First-principles data

With DFT (r2SCAN), we obtain for TaSn₂S₆ (R-3) (+2.25% shear strain between [11-20] and [0001]) a calculated bandgap energy of 0.00 eV.
With r2SCAN+D3(BJ), we obtain for Ge2S3H2 (R-3) (+0.75% biaxial strain in the (0001) plane) a conduction-band effective mass of 0.76 m₀.
With DFT (r2SCAN), we obtain for HfTi₂Cr₂N₅ (R-3m) (remark: not the ground state) a mean atomic volume of 9.7 Å³ per atom.
Calculations on BaCaHf2O6 (Amm2) with DFT (PBEsol) yield a formation enthalpy of -3.45 eV/atom.
Calculations on n-butane (C₄H₁₀) (-1.2% biaxial strain in the (001) plane) with SCAN0 yield a calculated min. direct gap of 9.547 eV.
Calculations on Co₆CuAg (Pmm2) with PBEsol+DMFT yield a maximum long-time d-shell magnetic moment in the paramagnetic phase of 1.368 μ_B, a max. instantaneous d moment of 1.780 μ_B and a quasi-particle mass in units of the bare band mass of 3.501.
With DFT (PBEsol), we obtain for Hf2GeSiO8 (P2/m) a mean atomic volume of 10.5 Å³ per atom.
With MS2, we obtain for Pd₂PSb₂Cl (P2₁) a calculated bandgap energy of 0.00 eV.